Calculated properties

1. Co(CO3)(O2) (P1): HSE06 theoretical electronic band gap 3.09 eV
2. CaAg2F6 (P-1): HSE06 theoretical electronic band gap 2.85 eV
3. Sr6TiRu2O12 (C2/m): HSE06 theoretical electronic band gap 1.47 eV
4. AgCuHgSnS4 (I-4): GW (G0W0@HSE06) theoretical electronic band gap 0.97 eV
5. KCr4VSe8 (P-1): HSE06 theoretical electronic band gap 1.03 eV
6. LaCeCu2O2S2 (P4mm): r2SCAN theoretical electronic band gap 0.32 eV
7. Cu3NiO6 (Cmmm): HSE06 theoretical electronic band gap 0.00 eV
8. La2Cu2O2TeSe (P4mm): GW (G0W0@r2SCAN) theoretical electronic band gap 2.49 eV
9. KBaZnF6 (P312): HSE06 theoretical electronic band gap 0.73 eV
10. CuInZrS3 (Cmcm): GW (G0W0@r2SCAN) theoretical electronic band gap 1.35 eV
11. YCu2ScTe4 (P2/m): GW (G0W0@r2SCAN) theoretical electronic band gap 0.95 eV
12. Cs2SrNpO6 (Fm-3m): HSE06 theoretical electronic band gap 0.24 eV